At the r2SCAN+rVV10 level, yttrium-doped Hf0.5Zr0.5O2 in the polar Pca2_1 phase, Y on 12.5% of cation sites with compensating V_O on 3.12% of O sites (lattice-matched to the polar phase's (001) plane under -2% biaxial strain, own minimum-energy orientation, cation disorder from a single Hf14Zr14Y4O62 SQS) shows an effective number of nearest neighbors of Y of 6.8, a mean interatomic distance from Y to its bonded neighbors of 2.283 Å, an effective number of nearest neighbors of Hf of 6.5, a mean interatomic distance from Hf to its bonded neighbors of 2.116 Å, an effective number of nearest neighbors of Zr of 6.5 and a mean interatomic distance from Zr to its bonded neighbors of 2.136 Å.
At the r2SCAN+rVV10 level, t-HfO2:Y (P42/nmc) with 6.25% Y on the cation sublattice and 1.56% charge-compensating V_O on the O sublattice (lattice-matched to the polar phase's (001) plane under 0% biaxial strain, own minimum-energy orientation, cation disorder from a single Hf30Y2O63 SQS) (remark: the tetragonal cell is distorted, and is tetragonal only on average) shows an effective number of nearest neighbors of Y of 7.1, a mean interatomic distance from Y to its bonded neighbors of 2.304 Å, a mean interatomic distance from Hf to its bonded neighbors of 2.128 Å and a mean interatomic distance from O to its bonded neighbors of 2.137 Å.
According to r2SCAN+rVV10, non-polar orthorhombic (Pbcn) HfO2 with Y on 3.12% of the cation sites and H on 1.56% of the anion sites (stress-free, one quasi-random Hf31YO63H cell) has an effective number of nearest neighbors of Y of 5.9, a mean interatomic distance from Y to its bonded neighbors of 2.220 Å, an effective number of nearest neighbors of Hf of 5.8, a mean interatomic distance from Hf to its bonded neighbors of 2.080 Å, an effective number of nearest neighbors of O of 2.9 and a mean interatomic distance from O to its bonded neighbors of 2.082 Å.